Simulation summary

Mn3Ti2Zr3 in C2 / r²SCAN / magnetization M: 0.3 μ_B/atom
Mn5N8Si3 in P-4 / r²SCAN / cell volume per atom: 11 Å3/atom
FeInHf2O6 in P21/c / r2SCAN+U / maximum local moment m_max: 3.31 μB / saturation magnetisation μ_0M_s: 0.00 T / FM stabilisation energy against the most favourable competing order: -25 meV per magnetic atom
CN3Ti4 in Pm-3m / r²SCAN / computed band-gap energy: 0.0 eV
Cu2FeMg in R3m / r²SCAN / enthalpy of formation: 0.1 eV atom⁻¹
CrSbTb6Te in P-6, (11-20) face / r²SCAN / surface energy γ: 0.9 J/m^2
In2P2TeZn in Pmn21 / r2SCAN+rVV10 / bulk modulus: 64 GPa
BLaN2 in P-1 / HSE06 / computed band-gap energy: 3.2 eV
MnF3 in P212121, transition: Curie / HSE06 fit to orders / mean-field estimate of the Curie point from Jij fitted to HSE06 spin-configuration energies: 24 K / θCW (HSE06, fit to magnetic configurations): 24 K / spin-wave bandwidth (HSE06, total-energy mapping): 6 meV / HSE06 spin wave stiffness coefficient from exchange constants fitted to spin configurations: 4 meV Å² [measured: MnF3 (C2/c): Curie-Weiss temperature = 8 K (Curie-Weiss fit 90 to 290 K, magnetic susceptibility)]
InTiO in Pmmn / r²SCAN / magnetization M: 0.0 μ_B/atom
AlIr2Mn3 in Fd-3m, (111) face / r²SCAN / electron work function: 3.8 eV
AlBi2Nd in P21/c / r2SCAN+rVV10 / cell volume per atom: 29 Å3/atom